Computed values

| Compound | Space group | Case | Functional | Heat of formation [eV per atom] |
|---|---|---|---|---|
| NaAg2SbS4 | P3221 | - | r2SCAN+rVV10 | -0.40 |
| PdCd8Sn7Sb8As8 | P1 | - | r2SCAN+rVV10 | -0.07 |
| Ni4InSb | P-6m2, No. 187 | - | DFT-r2SCAN | -0.06 |
| Sc3Zr2N5 | C2/m, No. 12 | - | DFT-r2SCAN | -2.12 |
| Sr7Bi16HgO48 | P-31m, No. 162 | - | DFT-HSE06 | -1.21 |
| ZnTi3N2 | P63/mmc | - | DFT-PBEsol | -1.40 |
| Cu3FeS4 | P3m1, No. 156 | - | DFT-HSE06 | -0.39 |
| SrPdIn2 | Cmcm, No. 63 | - | r2SCAN+rVV10 | -0.70 |
| TbMn2Ge2 | I4/mmm, No. 139 | - | DFT-r2SCAN | -0.60 |
| cubic sodium tetraselenoantimonate | - | - | DFT-r2SCAN | -0.88 |
| HfZn2Sn | P4/mmm, No. 123 | - | r2SCAN+rVV10 | -0.25 |
| NiIrSi | Pnma, No. 62 | - | DFT-r2SCAN | -0.54 |
| cubic scandium dodecaboride | - | - | r2SCAN+rVV10 | -0.23 |
| Ba16SbP7O24N8 | Cm, No. 8 | - | r2SCANh | -2.52 |
| HfTa3C2 | P-3m1, No. 164 | - | DFT-r2SCAN | -0.69 |
| PrMg2Ni7Al2 | R-3m, No. 166 | - | DFT-r2SCAN | -0.30 |
| ordered Mg0.125Cd0.875BeSi2As4 | I-4, No. 82 | - | r2SCANh | -0.24 |
| LiNd(SeO4)2 | P-1, No. 2 | - | DFT-r2SCAN | -1.65 |
| Ag8Al3 | C2/m, No. 12 | - | DFT-r2SCAN | -0.03 |
| AlTa2O6 | P42/mnm, No. 136 | - | PBE0 | -2.93 |
| LiCu | Fd-3m, No. 227 | - | DFT-r2SCAN | 0.01 |
| Nb26Ag | Im-3m, No. 229 | NSP calculation | DFT-r2SCAN | 0.03 |
| dysprosium sesquisulfide | Pnma, No. 62 | - | DFT-r2SCAN | -2.40 |
| NaInGe2O6 | C2/c, No. 15 | - | DFT-HSE06 | -1.78 |
| sulvanite-type copper vanadium selenide | - | - | DFT-HSE06 | -0.61 |
| Sc6In2O | Fm-3m, No. 225 | - | r2SCAN+rVV10 | -1.06 |
| Co2GaGe2 | P-3m1, No. 164 | - | DFT-r2SCAN | -0.07 |
| NdMn2Si2 | I4/mmm, No. 139 | - | DFT-r2SCAN | -0.62 |
| GdNiZn | P-62m, No. 189 | - | DFT-r2SCAN | -0.38 |
| LaSc7In8Se16 | C2/m | - | DFT-r2SCAN | -1.38 |
| Lu3SeS2 | P-3m1 | - | r2SCAN+rVV10 | -2.01 |
| RbSn3As3 | Pnma, No. 62 | - | HSEsol | -0.29 |